Simulation summary

missing O atom near the interface of amorphous HfO2 with amorphous InGaZn4O7, 1.8 Å into the amorphous InGaZn4O7 from interface 1, total charge 0, reaction: the O vacancy + H2 → 2 H on its cations
functional: DFT-r2SCAN
remark: one path at one site in one model; more than one step, with one saddle converged; only H's modes are counted, with one too many at the saddle; not checked against measurements
zero-point energy of the transition state minus that of the reactant state, with hydrogen: -0.052 eV
ZPE(TS) − ZPE(initial state), D isotope: -0.037 eV
ΔZPE of the reverse barrier with hydrogen: -0.006 eV
zero-point contribution to the barrier of the back reaction with deuterium: -0.004 eV
zero-point energy contribution to ΔE of reaction, with hydrogen: -0.046 eV
ZPE correction to the reaction energy (D): -0.032 eV

Si_3≡C• defect near the interface of SiO2 on the polar faces of 4H-SiC, 0.8 Å into the 4H-SiC from interface 2, the C face, (000-1), of 4H-SiC against SiO2, total charge 0, reaction: C• + H2 → C-H + H
functional: DFT-r2SCAN
remark: one path at one site in one model; only H's modes are counted; the same calculation in HSE06 missed its lab check
zero-point energy of the transition state minus that of the reactant state, with hydrogen: -0.046 eV
ZPE(TS) − ZPE(initial state), D isotope: -0.033 eV
ΔZPE of the reverse barrier with hydrogen: -0.036 eV
zero-point contribution to the barrier of the back reaction with deuterium: -0.026 eV
zero-point energy contribution to ΔE of reaction, with hydrogen: -0.010 eV
ZPE correction to the reaction energy (D): -0.007 eV

dangling bond on a silicon atom with two nitrogen and one oxygen nearest neighbors, in the vicinity of the Si4O5N2/Si(001) interface, 1.9 Å into the amorphous Si4O5N2 from interface 1, total charge 0, reaction: Si• + NH3 → Si-NH2 + H
functional: DFT-r2SCAN
remark: one path at one site in one model; the bonds that change differ from those named; the released atom ends up bonded, not free; only H's modes are counted; not checked against measurements
zero-point energy of the transition state minus that of the reactant state, with hydrogen: -0.223 eV
ZPE(TS) − ZPE(initial state), D isotope: -0.158 eV
ΔZPE of the reverse barrier with hydrogen: -0.087 eV
zero-point contribution to the barrier of the back reaction with deuterium: -0.061 eV
zero-point energy contribution to ΔE of reaction, with hydrogen: -0.137 eV
ZPE correction to the reaction energy (D): -0.097 eV

near-interface N dangling bond with two N-Si back bonds in a nitrided-SiO2/Si(110) stack, 0.3 Å into the amorphous SiO2 from interface 2, total charge +1, reaction: N-H + H in a bond of the channel → bare N + H2
functional: DFT-r2SCAN
remark: one path at one site in one model; a route with other bond changes is lower; only H's modes are counted; not checked against measurements
zero-point energy of the transition state minus that of the reactant state, with hydrogen: -0.113 eV
ZPE(TS) − ZPE(initial state), D isotope: -0.080 eV
ΔZPE of the reverse barrier with hydrogen: 0.010 eV
zero-point contribution to the barrier of the back reaction with deuterium: 0.007 eV
zero-point energy contribution to ΔE of reaction, with hydrogen: -0.123 eV
ZPE correction to the reaction energy (D): -0.087 eV

a Si dangling bond (backed by two Si and one O) near the interface of HfO2/SiO2 on Si(001) (model 2), 0.5 Å into the Si from interface 1, the upper (001) face of Si against SiO2, total charge 0, reaction: Si• + H2 → Si-H + H
functional: DFT-r2SCAN
remark: one path at one site in one model; the released atom ends up bonded, not free; only H's modes are counted; the same calculation in HSE06 missed its lab check
zero-point energy of the transition state minus that of the reactant state, with hydrogen: -0.072 eV
ZPE(TS) − ZPE(initial state), D isotope: -0.051 eV
ΔZPE of the reverse barrier with hydrogen: -0.184 eV
zero-point contribution to the barrier of the back reaction with deuterium: -0.130 eV
zero-point energy contribution to ΔE of reaction, with hydrogen: 0.112 eV
ZPE correction to the reaction energy (D): 0.079 eV

missing O atom near the interface of amorphous SiO2 with amorphous InGaZnO4, 3.3 Å into the amorphous InGaZnO4 from interface 1, total charge +2, reaction: H in the O vacancy + H on a nearby anion → the vacancy + H2
functional: DFT-r2SCAN
remark: one path at one site in one model; only H's modes are counted; not checked against measurements
zero-point energy of the transition state minus that of the reactant state, with hydrogen: -0.099 eV
ZPE(TS) − ZPE(initial state), D isotope: -0.070 eV
ΔZPE of the reverse barrier with hydrogen: -0.056 eV
zero-point contribution to the barrier of the back reaction with deuterium: -0.039 eV
zero-point energy contribution to ΔE of reaction, with hydrogen: -0.044 eV
ZPE correction to the reaction energy (D): -0.031 eV

an N dangling bond (backed by two Si) near the interface of Si3N4 on the polar faces of GaN, 4.8 Å into the amorphous Si3N4 from interface 2, the N face, (000-1), of GaN against Si3N4, total charge 0, reaction: N-H + H′2 → N-H′ + HH′
functional: DFT-r2SCAN
remark: one path at one site in one model; more than one step, with one saddle converged; only H's modes are counted; not checked against measurements
zero-point energy of the transition state minus that of the reactant state, with hydrogen: -0.098 eV
ZPE(TS) − ZPE(initial state), D isotope: -0.070 eV
ΔZPE of the reverse barrier with hydrogen: -0.098 eV
zero-point contribution to the barrier of the back reaction with deuterium: -0.069 eV
zero-point energy contribution to ΔE of reaction, with hydrogen: 0.000 eV
ZPE correction to the reaction energy (D): 0.000 eV

regular O atom near the a-Al2O3/a-InGa3Zn2O8 interface, 5.1 Å into the amorphous Al2O3 from interface 2, total charge +1, reaction: O-H → H on another O, sought towards the channel's middle
functional: DFT-r2SCAN
remark: one path at one site in one model; only H's modes are counted; not checked against measurements
zero-point energy of the transition state minus that of the reactant state, with hydrogen: -0.115 eV
ZPE(TS) − ZPE(initial state), D isotope: -0.082 eV
ΔZPE of the reverse barrier with hydrogen: -0.106 eV
zero-point contribution to the barrier of the back reaction with deuterium: -0.075 eV
zero-point energy contribution to ΔE of reaction, with hydrogen: -0.009 eV
ZPE correction to the reaction energy (D): -0.007 eV